B1 AlN, palladium replacing aluminum, sublattice concentration 1/27
functional: PET-OMat-S+D3(BJ) (machine-learned potential)
energy of substitution: 6.41 eV

Ti4AuIn3 [P4/mmm], Zn substituting for In (site 2 of 2), 1 in 12
functional: r²SCAN+SOC
remark: doubtful: it includes the strain energy of another functional's geometry
energy of substitution: 0.21 eV